DFT results

r2SCAN run on B at the coincidence interface of Ir(111) with β-Si3N4(0001), most stable interstitial site, one solute atom per 1.60 nm², matched at 25:3 surface cells, rotated by 30°, Si3N4 strained by 3.2% and 3.2% (remark: not checked against measurements; an idealized interface, with no sites tried inside the Si3N4) finished: solute trapping energy relative to an interstitial site in bulk Ir, negative if trapped = -2.64 eV
rev-vdW-DF2 run on B impurity at the coincidence-matched Ir(111)/bilayer-graphene heterointerface, 0.83 nm² per solute atom, 13:16 coincidence of surface unit cells, 13.9° in-plane rotation, strain in graphene of -0.5% and -0.5% (remark: not checked against measurements; an idealized interface, with no sites tried inside the graphene) finished: lowest segregation energy, referenced to an interstitial site in bulk Ir (negative values favour segregation) = -1.17 eV